Simulation summary

HSE06 gives orthorhombic Mg5NiPdO8 (space group No. 71) a calculated Eg^dir of 1.33 eV and a mass per unit volume of 4.73 g/cm3. HSE06 gives monoclinic bismuth dioxide (space group No. 15) a calculated Eg^dir of 2.40 eV. Measurements on BiO2 (C2/c) find an optical gap of 2.0 eV (monoclinic, powder, UV-Vis diffuse reflectance). HSE06 predicts that orthorhombic PbMg2O4 (space group No. 74) has a calculated Eg^dir of 1.69 eV. HSE06 gives trigonal MgB12H9 (space group No. 164) a calculated Eg^dir of 5.26 eV. r2SCANh gives rhombohedral MgScHfTiO6 (space group No. 146) a calculated Eg^dir of 2.02 eV, a mass per unit volume of 5.79 g/cm3 and an E_hull (compound itself excluded from the hull) of 37 meV atom⁻¹. r2SCAN+U predicts that triclinic YNiO(BO3) (space group No. 1) has a calculated Eg^dir of 2.12 eV. HSE06 predicts that monoclinic SnNbO3F (space group No. 9) has a calculated Eg^dir of 3.29 eV, a mass per unit volume of 5.18 g/cm3 and an E_hull (compound itself excluded from the hull) of 24 meV atom⁻¹. HSE06 gives cubic KCuNiF6 (space group No. 216) a calculated Eg^dir of 2.90 eV, a mass per unit volume of 3.87 g/cm3 and an E_hull (compound itself excluded from the hull) of 38 meV atom⁻¹.